Calculated properties

crystal, symmetry, functional, result
Eu3Mg4Sr, "P4/mmm, tetragonal", PET-OMat-S (machine-learned potential), lowest optical phonon at the zone centre (negative if imaginary) 37.77 cm⁻¹
BeOsSi, I4mm, PBEsol, lowest optical phonon at the zone centre (negative if imaginary) 285.1 cm⁻¹; mean electronic relative permittivity 15.82; long-wavelength refractive index (mean over directions) 3.977
Au2PdY4Zn, "R-3m, rhombohedral", MACE-MPA-0 (machine-learned potential), lowest optical phonon at the zone centre (negative if imaginary) 42.64 cm⁻¹
Al3As2BP2, "Pm, monoclinic", GFN1-xTB (tight binding), lowest optical phonon at the zone centre (negative if imaginary) 45.27 cm⁻¹